Simulation summary

Q: What does PBEsol ΔSCF on r2SCAN+rVV10 geometries give for a C atom (in C12H31AlN3; bonded to 2 H, N and C; C-N 1.45 Å, C-C 1.53 Å; one of 4 alike) of reacted Al(NEt2)3 (turned into C12H31AlN3 (with H from the slab, on O)) on α-cristobalite SiO2(101) with 4.9 single silanols per nm² (coverage 0.61 per nm²) (remark: its lab check passed, but had no case like this; other products may be lower)?
A: The C 1s binding energy (referenced to the vacuum level of the adsorbate-free surface, calibrated to one measured line) is 290.90 eV.

Q: What does PBEsol ΔSCF on r2SCAN+rVV10 geometries give for a C atom (in C2F3O2; bonded to 2 O and C) of reacted CF3COOH (split into C2F3O2 (on Hf) and H (on O)) on amorphous HfO₂ with 6.7 OH groups/nm² (adsorbed at an areal density of 0.84/nm²) (remark: its lab check passed, but had no case like this; one small patch, and a learned potential made the glass; other products may be lower; less sure, as electrons probably drifted into a level that the hole pulls down)?
A: The C 1s binding energy (referenced to the vacuum level of the adsorbate-free surface, calibrated to one measured line) is 293.34 eV.

Q: What does RPBE ΔSCF on r2SCAN+rVV10 geometries give for a C atom (bonded to 3 H and Si; one of 3 alike) of intact adsorbed SiMe3Cl on bare (0001)-oriented ruthenium surface (adsorbed at an areal density of 0.99/nm²) (remark: its lab check passed, but had no case like this; at best metastable, as a reacted form is lower)?
A: The C 1s core-electron binding energy (CEBE) from EF on a scale anchored to one measured line is 284.25 eV.

Task: estimate the r2SCAN ΔSCF on r2SCAN+rVV10 geometries result for a C atom (bonded to 3 H and C; one of 3 alike) of intact adsorbed AlEt3 on β-Si₃N₄(0001) slab terminated by 6.0 NH₂ and 6.0 NH per square nanometer of surface (adsorbed at an areal density of 0.67/nm²) (remark: its lab check passed, but had no case like this).
Answer: C 1s binding energy (referenced to the vacuum level of the adsorbate-free surface, calibrated to one measured line) 288.28 eV

Q: What does RPBE ΔSCF on r2SCAN+rVV10 geometries give for a C atom (bonded to H, N and 2 C; C-N 1.46 Å, C-C 1.52 to 1.53 Å) of gaseous N,N'-diisopropylacetamidine (HiPr-amd) (isolated gas-phase molecule)?
A: The C 1s ionization potential (IP, relative to vacuum, aligned to one experimental line) is 291.23 eV and the ΔEB(C 1s) relative to C bound to 4 H in CH₄(g) is 0.39 eV.

Task: estimate the PBEsol ΔSCF on r2SCAN+rVV10 geometries result for a C atom (in C5HF6O2, which has no bond to the surface; bonded to H and 2 C) of reacted hexafluoroacetylacetone (enol) (split into C5HF6O2 (with no bond to the surface) and H (on O)) on surface-hydroxylated (0001) α-Al₂O₃ (areal density of bridging OH = 15.3 nm⁻²) (adsorbed at an areal density of 0.73/nm²) (remark: its lab check passed, but had no case like this; other products may be lower).
Answer: C 1s binding energy (referenced to the vacuum level of the adsorbate-free surface, calibrated to one measured line) 288.99 eV

Q: What does r2SCAN ΔSCF on r2SCAN+rVV10 geometries give for a C atom (bonded to H and 2 C, and to Ru of the surface) of intact adsorbed acetylacetone (enol) on bare RuAl (110) substrate (adsorbed at an areal density of 1.00/nm²) (remark: its lab check passed, but had no case like this)?
A: The C 1s core-electron binding energy (CEBE) from EF on a scale anchored to one measured line is 284.28 eV.

Task: estimate the PBEsol ΔSCF on r2SCAN+rVV10 geometries result for a C atom (bonded to 2 H and 2 C; one of 2 alike) of intact adsorbed 3-hexyne on bare (110)-oriented molybdenum surface (adsorbed at an areal density of 0.89/nm²) (remark: its lab check passed, but had no case like this).
Answer: C 1s core-electron binding energy (CEBE) from EF on a scale anchored to one measured line 284.88 eV

Task: estimate the r2SCAN ΔSCF on r2SCAN+rVV10 geometries result for a C atom (in C2H6N; bonded to 3 H and N; one of 2 alike) of the adsorbed product of the step Hf(NMe2)4 → Hf(NMe2)3* + NMe2* on bare W(110) (coverage 0.88 per nm²) (remark: its lab check passed, but had no case like this; the product may have lower forms).
Answer: C 1s core-electron binding energy (CEBE) from EF on a scale anchored to one measured line 285.36 eV

Q: What does PBEsol ΔSCF on r2SCAN+rVV10 geometries give for a C atom (bonded to H and 2 C, and to Ir of the surface; one of 6 alike) of intact adsorbed benzene on bare (111)-oriented iridium surface (adsorbed at an areal density of 0.98/nm²) (remark: its lab check passed, but had no case like this)?
A: The C 1s core-electron binding energy (CEBE) from EF on a scale anchored to one measured line is 284.36 eV.

Q: What does PBEsol ΔSCF on r2SCAN+rVV10 geometries give for a C atom (in CHO2; bonded to H and 2 O) of reacted HCOOH (split into CHO2 (on Ti) and H (on N)) on bare TiN (100) substrate (adsorbed at an areal density of 0.86/nm²) (remark: its lab check passed, but had no case like this; other products may be lower)?
A: The C 1s core-electron binding energy (CEBE) from EF on a scale anchored to one measured line is 287.39 eV.

Q: What does PBEsol ΔSCF on r2SCAN+rVV10 geometries give for a C atom (in CH3; bonded to 3 H, and to Si of the surface) of reacted AlHMe2 (split into CH3Al (on Co and Si), H (on Co and Si) and CH3 (on Si)) on bare CoSi2(111), ending in a Si-Co-Si trilayer (coverage 0.91 per nm²) (remark: its lab check passed, but had no case like this; other products may be lower)?
A: The C 1s core-electron binding energy (CEBE) from EF on a scale anchored to one measured line is 283.34 eV.

Q: What does PBEsol ΔSCF on r2SCAN+rVV10 geometries give for a C atom (bonded to N, and to 3 Cu of the surface) of intact adsorbed CN on bare (111)-oriented copper surface (adsorbed at an areal density of 1.14/nm²) (remark: its lab check passed, but had no case like this)?
A: The C 1s core-electron binding energy (CEBE) from EF on a scale anchored to one measured line is 284.17 eV.

Q: What does PBEsol ΔSCF on r2SCAN+rVV10 geometries give for a C atom (in C2H5; bonded to 2 H and C, and to Si of the surface) of reacted AlEt3 (split into C4H10AlCl (with Cl from the slab, with no bond to the surface) and C2H5 (on Si)) on Cl-terminated Si(100)-(2×1) (one Cl per dimer atom) (adsorbed at an areal density of 0.85/nm²) (remark: its lab check passed, but had no case like this; other products may be lower)?
A: The C 1s binding energy (referenced to the vacuum level of the adsorbate-free surface, calibrated to one measured line) is 289.00 eV.